- OsMnCa2O6 (P2_1/c, no. 14): DFT (PBE) formation energy -2.04 eV per atom